WReS4 (P2_1/m), under 2 GPa pressure by rev-vdW-DF2 → density of states within about 0.4 eV of the Fermi energy 0.332 states/eV per atom
MoCu2Al (F-43m), on the lattice of NiCu2Al by RPBE (remark: doubtful) → net spin moment 0.27 μB per atom
Fe5Co3Pd2 (P4/mmm) by r2SCAN meta-GGA → density of states within about 0.2 eV of the Fermi energy 0.497 states/eV per atom, spin polarization near the Fermi level -52.28 %, largest on-site spin moment 3.239 μ_B
Ta3CrN4 (C2/m), under 10 GPa pressure by DFT (PBEsol) → density of states within about 0.4 eV of the Fermi energy 0.362 states/eV per atom
MoReTe4 (Cm) by PBE+D3(BJ) → formation energy from the elements -0.05 eV per atom
CoCu (P-3m1) by EAM (force field) → incompressibility 144 GPa
Rh3Cu3Al2 (R-3m) by DFT (PBEsol) → density of states within about 0.2 eV of the Fermi energy 0.741 states/eV per atom
spinel Lu2CdSe4, ε_biax = +1.5% in the (110) plane, all other strains zero by PET-OMat-S (machine-learned potential) → ΔE vs. the undeformed cell 4.754 meV atom⁻¹, mean in-plane stress (negative in compression) 1.746 GPa
Na2ZnSnO4 (P-1) by MACE-MPA-0+D3(BJ) (machine-learned potential) → cell volume per atom 11.6 Å^3/atom
TaWMo2Se8 (P-6m2), -1.6% isotropic strain within the (0001) plane by PBE+D3(BJ) → strain component in the direction normal to (0001) 0.598 %
LaLuSi2O7 (C2) by MACE-MPA-0+D3(BJ) (machine-learned potential) → formation energy from the elements -3.47 eV per atom
TaNbP2 (Pc) by DFT (PBEsol) → a 4.683 Å, lattice constant b 4.683 Å, lattice parameter c 6.123 Å, D_calc 8.989 g/cm³, avg. NN distance rNN 2.514 Å
InGa2AlAs4 (P-4m2), -2.4% uniaxial deformation along [100] by PET-OMAD-S+D3(BJ) (machine-learned potential) → ΔE vs. the undeformed cell 3.811 meV atom⁻¹, axial stress under uniaxial loading (tensile positive) -2.227 GPa
La2FeAlO6 (Fm-3m), under 6 GPa pressure by DFT (PBE) → net spin moment 0.50 μB per atom
TaNbO5 (Pm), +2% uniaxial strain along [100], other dimensions held by DFT (PBEsol) → theoretical direct gap Eg,dir 2.611 eV
TiSn3S5Se3 (P3m1) by PET-OMAD-S+D3(BJ) (machine-learned potential) → cell volume per atom 21.2 Å^3/atom